We ran r²SCAN on Ag13Au2 in P-1 and found that its Ag 4d orbital occupancy per atom is 9.9, its Ag 4d-band center vs. EF (occupied states) is -4.74 eV, its Au 5d orbital occupancy per atom is 9.8 and its Au 5d-band center vs. EF (occupied states) is -4.33 eV.

We ran r²SCAN on Am2O2Se in P-3m1 and found that its E_f is -2.9 eV per atom.

When EuIrSn2 in Cmcm is calculated with r²SCAN, the resistivity × MFP, worst axis is 48.9 ×10⁻¹⁶ Ω m².

We ran r2SCAN+rVV10 on La2GaP in Cmcm and found that its mean Bader atomic volume of lanthanum is 24.8 Å3, its mean Bader atomic volume of gallium is 29.7 Å3 and its mean Bader atomic volume of phosphorus is 33.8 Å3.

We ran r²SCAN on La6Mg5Ag in Cmmm and found that its shortest La–Ag bond length is 3.36 angstrom and its shortest La–Mg bond length is 3.37 angstrom.

When RbYHgCl6 in P-31c is calculated with r2SCAN+rVV10, the Rb 4p orbital occupancy per atom is 6.0, the barycentre of the filled part of the Rb 4p band referenced to the valence band edge Ev is -8.42 eV, the Y 4d orbital occupancy per atom is 1.6, the Hg 5d orbital occupancy per atom is 10, the barycentre of the filled part of the Hg 5d band referenced to the valence band edge Ev is -4.87 eV and the Cl 3p orbital occupancy per atom is 5.6.

We ran r2SCAN+SOC on K2SrOsO6 in I4/m and found that its valence-band spin-splitting energy is 0.00 meV, its spin-splitting parameter α of the valence band is 0.00 eV Å, its magnitude of the conduction-band spin splitting is 0.00 meV and its spin-splitting coefficient αCB is 0.00 eV Å.

When BaTi3(BO3)4 in C2 is calculated with r2SCAN+U, the O 2p orbital occupancy per atom is 4.9 and the barycentre of the filled part of the O 2p band referenced to the valence band edge Ev is -5.33 eV.

We ran r2SCAN shifted to the HSE06 gap on KPbGaF6 in P312 and found that its n∞ is 1.51, its high-frequency dielectric constant ε∞ is 2.28, its refractive index at a wavelength of 589 nm is 1.53, its long-wavelength birefringence is 0.039, its Δn(589 nm) is 0.040 and its Abbe's number is 46.

We ran r2SCAN+rVV10 shifted to the HSE06 gap on C22H28I4N4O2PtS2 in P-1 and found that its principal refractive index at 589 nm (axis inclined 29° to c) is 1.91, its principal refractive index at 589 nm (34° from a) is 2.10 and its refractive index at 589 nm for light polarized at 30° to b is 2.92.

We ran r2SCAN+U on CuNiRhO4 in Imma and found that its shortest Cu–O bond length is 1.92 angstrom, its shortest Rh–O bond length is 1.99 angstrom and its shortest Ni–O bond length is 2.02 angstrom.

We ran r²SCAN on TbMo6S8 in R-3 and found that its elastic tensor component C11 is 134 GPa, its elastic tensor component C12 is 54.4 GPa, its elastic tensor component C13 is 70.2 GPa, its elastic tensor component C33 is 252 GPa, its elastic tensor component C44 is 57.6 GPa and its elastic tensor component C14 is 17.1 GPa.